{"formula": "N2(ads) on Ir(111) with an initial acetylacetonate coverage of 3.1 per nm²", "case": "1.61 nm² cell, acac: acetylacetonate", "xc": "rev-vdW-DF2", "remark": "the layer rearranges into a lower form than its reference; the layer has a lower arrangement that the search missed; the search may have missed a lower arrangement of the layer", "shortest bond from adsorbate N to surface Ir [Å]": 1.88, "N-N bond length within the adsorbate [Å]": 1.13}